Computed values

Calculations on a surface O atom (bonded to 2 Al; accepting an H bond from N; 1.0 Å below the adsorbate-free surface's top heavy atom) beside reacted Ta(NtBu)(NEt2)3 (turned into C16H41N4Ta (with H2 from the slab, on O)) on amorphous Al2O3 surface with OH at an areal density of 7.2 nm⁻² (adsorbate coverage of 0.45 per nm²) with r²SCAN on r²SCAN+rVV10 geometries (remark: one small patch, and a learned potential made the glass; the surface is metastable, as it has a lower form; other products may be lower) yield a Bader charge of O (ground state) of -1.60 e and a Bader charge of O (with the core hole, counting its charge) of -0.90 e.

Calculations on the (Al_{Zr}–La_{Zr}) defect complex in monoclinic ZrO2 (space group P21/c) (charge -2, atom: O with 1 Al at 1.84 Å, 1 Zr at 2.07 Å and 1 La at 2.32 Å, 1.8 Å from the defect) with r2SCAN meta-GGA yield a Bader charge of O (ground state) of -1.43 e and a change in the Bader charge of O (from the perfect crystal) of -0.13 e.

With r2SCAN meta-GGA, we obtain for the (Be_{Ga}–Cl_{O}) defect complex in β-Ga2O3 (defect charge +2, 3-fold O site (O–Ga 1.84–1.94 Å) and 4-fold Ga site (Ga–O 1.84–1.87 Å)) (remark: the ground state's spin is unsure) a Bader charge of O (one atom 1.9 Å from the defect's centre) of -1.43 e, a Bader charge of O (one atom 2.0 Å from the defect's centre) of -1.42 e, a Bader charge of O (one atom 2.1 Å from the defect's centre) of -1.41 e, a Bader charge of O (one atom 2.3 Å from the defect's centre) of -0.86 e, a Bader charge of Ga (one atom 2.8 Å from the defect's centre) of 1.92 e and a Bader charge of Ga (one atom 3.0 Å from the defect's centre) of 1.99 e.

Calculations on the (Hf_{Al}–N_{O}) defect complex in rhombohedral perovskite AlLaO3 (charge 0, atom: O with 1 Al at 1.84 Å, 1 Hf at 2.04 Å and 4 La at 2.47 to 3.05 Å, 2.0 Å from the defect) with r2SCAN meta-GGA yield a Bader charge of O (ground state) of -1.46 e and a change in the Bader charge of O (from the perfect crystal) of 0.09 e.

With r²SCAN on r²SCAN+rVV10 geometries, we obtain for a surface O atom (bonded to H and 3 Hf; 3.3 Å below the adsorbate-free surface's top heavy atom) beside reacted HCl (split into Cl (on Hf) and H (on O)) on amorphous HfO2 with a surface fluorine density of 6.7 nm⁻² (adsorbate coverage of 0.84 per nm²) (remark: one small patch, and a learned potential made the glass; the surface is metastable, as it has a lower form; other products may be lower) a Bader charge of O (ground state) of -1.38 e and a Bader charge of O (with the core hole, counting its charge) of -0.88 e.

With r²SCAN on r²SCAN+rVV10 geometries, we obtain for a surface O atom (bonded to 2 Ta; 2.0 Å below the adsorbate-free surface's top heavy atom) beside the adsorbed product of the step O-Zr(C5H5)(NMe2)2* + H2O → O-Zr(C5H5)(NMe2)(OH)* + HNMe2 (earlier: ZrCp(NMe2)3 binds at O-H and loses NMe2 as HNMe2) on amorphous Ta2O5 surface with OH at an areal density of 4.7 nm⁻² (adsorbate coverage of 0.79 per nm²) (remark: one small patch, and a learned potential made the glass; the surface is metastable, as it has a lower form; the product may have lower forms) a Bader charge of O (ground state) of -1.18 e and a Bader charge of O (with the core hole, counting its charge) of -0.73 e.

With r²SCAN on r²SCAN+rVV10 geometries, we obtain for an O atom (in C5H2F6O2; bonded to H and C; donating an H bond to O) of reacted hexafluoroacetylacetone (enol) (inserted into a surface Si-Si bond) on F-terminated Si(100)-(2×1) (one F per dimer atom) (adsorbate coverage of 0.85 per nm²) (remark: other products may be lower) a Bader charge of O (ground state) of -1.18 e, a Bader charge of O (with the core hole, counting its charge) of -0.71 e and an adsorbate's gain of Bader electrons with the core hole (which overstates the charge transfer) of 0.17.

With r2SCAN meta-GGA, we obtain for the (Hf_{La}–Sr_{La}) defect complex in hexagonal La2O3 (space group P-3m1) (defect charge -2, O site with CN = 4, host d(O–La) = 2.37–2.45 Å) a Bader charge of O (one atom 1.3 Å from the defect's centre) of -1.39 e, a Bader charge of O (one atom 2.2 Å from the defect's centre) of -1.38 e, a Bader charge of O (one atom 2.3 Å from the defect's centre) of -1.36 e, a Bader charge of La (one atom 2.3 Å from the defect's centre) of 2.07 e, a Bader charge of O (one atom 2.7 Å from the defect's centre) of -1.38 e and a Bader charge of La (one atom 3.0 Å from the defect's centre) of 2.07 e.

Calculations on the (Al_{Ti}–F_{O}) defect complex in rutile TiO2 (charge state 0) with r2SCAN meta-GGA yield a Bader charge of O (one atom 2.0 Å from the defect's centre) of -1.29 e, a Bader charge of O (mean over 2 atoms 2.1 Å from the defect's centre) of -1.25 e, a Bader charge of O (one atom 2.2 Å from the defect's centre) of -1.27 e, a Bader charge of Ti (one atom 2.5 Å from the defect's centre) of 2.33 e, a Bader charge of O (one atom 2.8 Å from the defect's centre) of -1.28 e and a Bader charge of Ti (one atom 2.9 Å from the defect's centre) of 2.32 e.

Calculations on a surface O atom (bonded to Ga, and to In of the adsorbate; level with the adsorbate-free surface's top heavy atom) beside the adsorbed product of the step O-H* + InMe3 → O-InMe2* + CH4 on GaAs(110) surface with every topmost Ga capped by one OH and every topmost As by one H (adsorbate coverage of 0.74 per nm²) with r²SCAN on r²SCAN+rVV10 geometries (remark: the surface is metastable, as it has a lower form; the product may have lower forms) yield a Bader charge of O (ground state) of -1.24 e and a Bader charge of O (with the core hole, counting its charge) of -0.77 e.

Calculations on an O atom (in C12H9Co2O6; bonded to C; O-C 1.14 Å; one of 2 alike) of reacted dicobalt hexacarbonyl tert-butylacetylene (split into C12H9Co2O6 (on O and Ru) and H (on Ru)) on Ru(0001), with a quarter layer of O in hcp hollows (2×2) (coverage 0.57 per nm²) with r²SCAN on r²SCAN+rVV10 geometries (remark: other products may be lower) yield a Bader charge of O (ground state) of -1.14 e, a Bader charge of O (with the core hole, counting its charge) of -0.71 e and an adsorbate's gain of Bader electrons with the core hole (which overstates the charge transfer) of 0.86.

Calculations on the (Al_{Si}–O_{N}) defect complex in sinoite (Si2N2O) (charge state 0) with r2SCAN meta-GGA yield a Bader charge of O (one atom 0.9 Å from the defect's centre) of -1.68 e, a Bader charge of O (one atom 2.2 Å from the defect's centre) of -1.63 e, a Bader charge of N (one atom 2.2 Å from the defect's centre) of -2.31 e, a Bader charge of N (one atom 2.3 Å from the defect's centre) of -2.31 e, a Bader charge of Si (mean over 2 atoms 2.3 Å from the defect's centre) of 3.15 e and a Bader charge of O (one atom 2.8 Å from the defect's centre) of -1.64 e.